First-principles data

When bulk solid Ga(CH5N)H3 (CH5N structure in SMILES: CN) (molecular solid, space group: C2/c, formula units per primitive cell: 4) is calculated with rev-vdW-DF2 (remark: this method missed its lab check on differences between like compounds), the ΔZPVE (solid → vapor) is -4.6 kJ/mol.

When ZnO:Al (P6_3mc, N_Al = 5.9×10²⁰ cm⁻³, substitutional on 1.39% of the Zn sublattice) (periodic neutral impurities, r2SCAN lattice of the undoped host, spin-orbit coupling neglected) is calculated with DFT (r2SCAN) (remark: the same calculation in HSE06 missed its lab check), the computed E_g(doped) − E_g(undoped), taken between host-like band edges is 0.000 eV.

When Si adatom on a freestanding 2H-WSe2 monolayer is calculated with hybrid DFT (HSE06), the favoured charge state q for E_F in the middle of the gap is 0.00 e, the most positive thermodynamically stable charge is 2 e and the most negative thermodynamically stable charge is 0.00 e.

We ran PBE0-D3(BJ)//ωB97X-D3(BJ) on the gas-phase dissociative electron attachment e⁻ + EtCpH → C7H9⁻ (SMILES C[CH]C1=CC=CC1) + H (parent molecule: 1-ethylcyclopentadiene) (remark: not checked against measurements) and found that its thermochemical onset at 0 K is 2.72 eV.

We ran transition-state theory on rev-vdW-DF2//r2SCAN+rVV10 on the reaction SbH3(g) → SbH2* + H* (dissociative adsorption) at the two atoms of one dimer (bare Si and bare Si) on clean Si(001)-2×1 (2.36 nm² cell) (remark: r2SCAN+rVV10 missed its lab check on barriers; a lower path may exist) and found that its log10 of the reaction rate per free site in s⁻¹ from the gas at 1 Torr and 400 °C is 4.3, its log10 of the reaction rate per free site in s⁻¹ from the gas at 1 Torr and 600 °C is 3.9, its log10 of the reaction rate per free site in s⁻¹ from the gas at 1 Torr and 800 °C is 3.7, its log10 of the reaction rate per free site in s⁻¹ from the gas at 1 Torr and 1000 °C is 3.6, its log₁₀ of the first-order rate constant for reaction from the adsorbed state, in s⁻¹, at 400 °C is 9.2 and its log₁₀ of the first-order rate constant for reaction from the adsorbed state, in s⁻¹, at 600 °C is 10.0.

We ran RPBE//rev-vdW-DF2 on the reaction Ti(HBr)NBr3* → TiNBr3* + HBr* on N/Ti-terminated TiN(100) (remark: freeing the products takes more than this barrier; only an estimate, as no saddle converged; a reactant or product has no intact minimum; the top lies below the separated reactants or products) and found that its energy barrier for the surface reaction from the adsorbed initial state is -0.04 eV.

We ran r2SCAN+rVV10 on a substrate-free HfO2 film 2 cation layers thick, cut parallel to the (101) plane of the tetragonal P42/nmc crystal (reference cell for hkl: 3.6 × 3.6 × 5.2 Å, adsorbate loading per face: 4 H2O per 45 Å²) (remark: not checked against measurements; it may have no barrier to the lower form; sensitive to the arrangement of H; only metastable; the k-mesh can miss a band edge) and found that its E_ea relative to the bulk conduction-band edge (mean of both sides) is 0.70 eV.

We ran transition-state theory on HSE06-D3(BJ)//r2SCAN+rVV10 on the reaction SiH3Cl → SiH3* + Cl* (opening one of the surface's Si-O bonds) on dehydrated amorphous SiO2 with 1.4 free OH groups per nm² and strained, exposed Si atoms (supercell area 1.45 nm², p_gas = 10 Pa) (remark: r2SCAN+rVV10 missed its lab check on sticking probabilities; an unconfirmed saddle; one patch of a glass that a learned potential made; the slab has a lower form; with estimated vibrations) and found that its Arrhenius activation energy of the reaction from the adsorbed state at 250 °C is 0.31 eV, its log10 of the forward rate constant from the adsorbed state (s⁻¹) at 250 °C is 8.9, its log10 of the rate constant of the reverse reaction in s⁻¹ at 250 °C is 1.8 and its log10 of the site-normalized forward reaction rate in s⁻¹ at 250 °C, treating the reaction as irreversible is 1.8.